Simulation summary

rVV10 run on dry ice (CO2), under 1 GPa pressure finished: calculated band gap = 6.59 eV
HSE06 run on Mg2Ge2S3Se [C2/m] finished: calculated band gap = 1.13 eV
rSCAN run on K2CuAuF6 [I4/mmm] finished: calculated band gap = 0.00 eV
revTPSS run on CoPdSi [P63/mmc] finished: calculated band gap = 0.00 eV
GW (G0W0@HSE06) run on SrGa2As2 [P63/mmc] finished: calculated band gap = 0.64 eV
HISS+SOC run on Cs2K4I5Br [Amm2], +1.8% shear strain between [001] and [010] finished: calculated band gap = 4.83 eV
HSE06 run on Hg3MgS4 [Amm2] finished: calculated band gap = 1.12 eV
optB86b-vdW run on Pd5Bi [Cmme] finished: calculated band gap = 0.00 eV